At the r2SCAN+rVV10//rev-vdW-DF2 level, the reaction acac* + CH3OH* → Hacac* + CH3O* on Co(0001) (Hacac: acetylacetone (enol), acac: acetylacetonate) (remark: the same calculation in rev-vdW-DF2 missed its lab check) shows an ETS − EIS, with the reactants adsorbed separately as the initial state of 0.48 eV.
At the HSE06 ΔSCF level, an added Se atom (bonded to 2 Si at 2.22 Å with an angle of 105°; 2.1 Å into the amorphous SiO2 from the interface) at an N dangling bond (backed by two Si) with Se in place of the N (charge 0; 2.1 Å into the amorphous SiO2 from the interface) in a stack of nitrided SiO2/Si(001) (remark: atoms' shifts narrowly missed their lab check; one small model of the interface) shows a difference of the Se 3d binding energy from that of gaseous H2Se (the solid's counted from the valence band maximum of Si, and the gas's from the vacuum level) of -8.19 eV.
According to RPBE//rev-vdW-DF2, Rh2O3 [Pbcn, #60] (remark: not checked against measurements) has a ΔEf of -0.49 eV atom⁻¹. Measurements on Rh2O3 (phase not stated) find a formation enthalpy of -91.5 kcal/mol (298 K).
According to transition-state theory on ωB97M(2)//PBE0-D3(BJ), the gas-phase reaction Ba(dmap)2 + H2O → Ba(OH)(dmap) + Hdmap (dmap: 1-dimethylamino-2-propoxo) (remark: not checked against measurements; the saddle lies below the separated products; the reactants first form a complex; the barrier from the reactants' complex may be much higher) has a log10 of the pseudo-first-order rate constant in s⁻¹ at 100 Pa of co-reactant and 200 °C of 5.5, a log10 of the pseudo-first-order rate constant in s⁻¹ at 100 Pa of co-reactant and 300 °C of 6.3 and a log10 of the pseudo-first-order rate constant in s⁻¹ at 100 Pa of co-reactant and 400 °C of 6.9.
According to r2SCAN+rVV10, a gain peak (mostly the O-H stretch of weakly hydrogen-bonded OH bonded to three Mg) in the infrared difference spectrum (after less before, reacting groups only, field normal to the surface, 20 cm-1 line width) of the step O-H* + SiMe3(NMe2) → O-SiMe3* + HNMe2 on hydroxylated MgO(111), with 13.1 bridging OH per nm² (A_cell = 0.9 nm²) (remark: not checked against measurements; the product may have lower forms) has an IR band strength gained per cell, quoted for a single line with the same peak height of 79 km/mol.
At the LAK with a full core hole on r2SCAN geometries level, an O atom (neighbours Ga at 1.97 Å (which has 4 O), Ga at 1.99 Å (4 O), Ga at 2.02 Å (4 O), Zn at 2.20 Å (5 O); 2.43 Å from the defect) at an O vacancy (charge +2; the missing O was bonded to 1 Ga and 2 Zn; nearest metals Zn at 1.9 Å, Ga at 2.1 Å, Zn at 2.6 Å, Zn at 2.8 Å and Zn at 3.3 Å) in amorphous InGaZnO4 (1 eV broadening, energy scale calibrated to ZnO's measured peak) (remark: not checked against measurements; a learned potential made the glass) shows an O K-edge absorption cross section at the 1st of 3 peaks of 1.49 Mb, an O K-edge XAS peak cross-section (peak 2 of 3) of 0.64 Mb and an oxygen K-edge X-ray absorption cross section at peak 3 of 3 of 0.45 Mb.
According to GGA-PBEsol, layered hexagonal (held flat) GaN with Y on 8.33% of the cation sites (clamped to the wurtzite phase's (0001) plane at +2% biaxial strain, one quasi-random Ga44Y4N48 cell) (remark: not checked against measurements) has an energy difference from the wurtzite film, E − E_film(wurtzite) of 393.2 meV per formula unit.
At the r2SCAN+rVV10//rev-vdW-DF2 level, W(110) with adsorbed AlF3 (remark: the same calculation in rev-vdW-DF2 missed its lab check) shows an adsorption energy E_ads (negative = bound) of -2.36 eV and a formation energy E_f with respect to solid aluminum and gaseous HF and H2 of -6.15 eV.
According to HSE06 on r2SCAN+rVV10 geometries, Ce-doped orthorhombic Pbcn HfO2 with 6.25% of cation sites doped (Hf30Ce2O64 SQS supercell, one configuration, matched to the polar phase's (001) plane at -3% biaxial strain, own lowest-energy orientation) (remark: not checked against measurements) has an E_HOMO − E_HOMO(polar Pca2_1 film), anion-aligned of -0.35 eV and a CBO with respect to the polar Pca21 film, aligned at the anions of -0.25 eV.
According to HISS + one-dimensional multiphonon theory with HSE06 coupling, F substituting for C in 4H-SiC (C(k) site, total magnetization 0 μ_B (q = +1) and 1 μ_B (q = 0)) (remark: from an extrapolated curve; near or past the s-wave limit, so it only shows fast capture; such values missed their lab check badly, and real capture can be far faster) has a direct NMP electron capture cross section, 300 K, charge state +1 of 5.3e-13 cm².
At the collision-limit rate theory on ωB97M-V//ωB97X-D3(BJ) level, the exchange reaction Al(CH3)2Cl(g) + AlH3(g) → AlH(CH3)Cl(g) + AlH2(CH3)(g) (remark: not checked against measurements; no saddle was found, and the real rate may be far lower; the pair may be trapped as a complex) shows a log10 P_rxn per collision (upper limit, 100 °C, high-P limit) of -0.1, a log10 P_rxn per collision (upper limit, 200 °C, high-P limit) of -0.1, a log10 P_rxn per collision (upper limit, 300 °C, high-P limit) of -0.1 and a log10 P_rxn per collision (upper limit, 400 °C, high-P limit) of -0.1.
At the PBEsol ΔSCF on r2SCAN geometries level, the complex formed by Bi at a substitutional site and C at a substitutional site in Si (charge -1, atom: C with 3 Si at 1.88 to 1.90 Å, part of the defect) (remark: such values missed their lab check; one k-point can split like atoms by about 0.3 eV) shows a C 1s core-level binding energy shift relative to substitutional C on the Si site in charge state 0 of -1.73 eV.
At the r2SCAN+rVV10 level, tricarbonyl(trimethylenemethane)ruthenium adsorbed on a full inhibitor layer of aniline (bound by aniline + OH* → C6H6N* + H2O; 3.9 per nm²), less one molecule per cell, on a-Ta2O5 with a surface OH coverage of 4.7 per nm² (slab cell with a surface area of 1.27 nm²) (remark: not checked against measurements; one patch of a glass that a learned potential made; the slab has a lower form) shows an adsorption energy of the intact molecule, negative when bound of -0.63 eV.
According to RPBE//r2SCAN+rVV10, the reaction SiH3Cl(g) → SiH2Cl* + H* (dissociative adsorption) at neighbouring atoms of two dimers in one row (bare Ge and bare Ge) on adsorbate-free Si(001)-(2×1) (lateral cell area of 2.36 nm²) (remark: r2SCAN+rVV10 missed its lab check on barriers; a state with two lone dangling bonds may have a lower, spin-polarized form) has a ΔE‡ (from the adsorbed state) of 0.40 eV, a ΔE‡ measured from the infinitely separated reactants of 0.63 eV, an activation energy of the reverse reaction of 1.25 eV and an Ea,overall (largest energy increase from any state to a later one) of 0.63 eV.
At the r2SCAN+rVV10//rev-vdW-DF2 level, the reaction Ti(cyclo[CCHCHCHCH])* → Ti* + cyclo[CCHCHCHCH]* on Si-terminated TiSi(210) (axes b < c < a) (remark: this method puts whole depositions too far uphill) shows a reaction energy for separately adsorbed reactants and products of 1.23 eV.
At the r2SCAN+rVV10 level, a free-standing (101) film of 5 cation layers cut from tetragonal (P42/nmc) ZrO2 (indexed on a 3.6 × 3.6 × 5.2 Å cell, at -1.5% biaxial strain, bare) (remark: this method missed its lab check) shows a (d_1,2 − d_bulk)/d_bulk for cation planes numbered from the surface (mean over both sides of the slab) of -2.6 % and a (d_2,3 − d_bulk)/d_bulk for cation planes numbered from the surface (mean over both sides of the slab) of -0.9 %.
At the DLPNO-CCSD(T)/CBS//B3LYP-D4 plus ωB97M-V/SMD solvation level, Si nitride Si-N bond cleavage by OH⁻ (Si(NH2)F2-NHSiH3 cluster, aqueous phase) (3 additional explicit H₂O, etchant at 1 mol L⁻¹, associative reaction path) (remark: this method missed its lab check) shows a Gibbs free energy of the product complex relative to the separated reactants at 25 °C of -63.7 kJ/mol.
According to optB88-vdW//rev-vdW-DF2, CH3(ads) on Ru(0001) with an initial EtCp coverage of 1.3 per nm² (lateral cell area: 1.59 nm²) (remark: the same calculation in rev-vdW-DF2 missed its lab check on clean surfaces) has an adsorption energy E_ads (negative = bound) of -2.20 eV.
At the optB88-vdW//rev-vdW-DF2 level, adsorbed HCl on Rh(111) with preadsorbed Cl at 4.0 atoms/nm² (lateral cell area: 1.01 nm²) (remark: the same calculation in rev-vdW-DF2 missed its lab check on clean surfaces; an adsorbed state may be short-lived) shows an adsorption energy E_ads (negative = bound) of -0.33 eV and a change in adsorption energy relative to the clean surface (positive = weaker binding) of 0.01 eV.
At the transition-state theory on ωB97M-V//r2SCAN+rVV10 level, the reaction O-H* + RuCp2 → O-Ru(C5H5)* + CpH (RuCp2 = bis(cyclopentadienyl)ruthenium) at a full inhibitor layer of bis(dimethylamino)dimethylsilane (bound by SiMe2(NMe2)2 + H* → SiC4H12N* + C2H7N; 2.1 per nm²) on amorphous SiO2 with 4.1 OH per nm² (1.45 nm² cell, gas at 10 Pa) (remark: not checked against measurements; an unconfirmed saddle; one patch of a glass that a learned potential made; the slab has a lower form; with estimated vibrations) shows a kB T² d ln k/dT for the reaction from the adsorbed state at 250 °C of 2.55 eV, a log10 k_fwd (k_fwd in s⁻¹, adsorbed reactant) at 250 °C of -13.0, a decadic logarithm of the reverse reaction rate constant, k in s⁻¹, at 250 °C of 6.1 and a log10 of the probability of reaction per gas-surface collision at 250 °C of -22.5.
At the r2SCAN with HSE06 band edges level, S on O's site in HfZrO4 [P-1] (an ordered alloy, on the 2i site with 1 Hf + 2 Zr + 1 O neighbours at a mean 2.20 Å) (remark: a further charge may be stable) shows a maximum stable charge state of 6 e and a q_min (lowest stable charge state) of 0.00 e.
According to ωB97M-V//ωB97X-D3(BJ), gaseous RuH⁻ (triplet, anion of: ruthenium monohydride) (remark: spin-contaminated) has a change in electronic energy from triplet to quintet of 0.34 eV.
At the PBE0-D3(BJ)//ωB97X-D3(BJ) level, fragmentation of a free BaS molecule into Ba⁺ + S⁻ by inelastic electron scattering (remark: not checked against measurements) shows a thermodynamic threshold (T = 0 K) of 7.67 eV.
According to rev-vdW-DF2, CH3CHCHC* → CH2CHCHC* + H* on Ir(111) (remark: this method missed its lab check) has an intrinsic activation energy of the surface step, from the adsorbed reactant of 0.66 eV.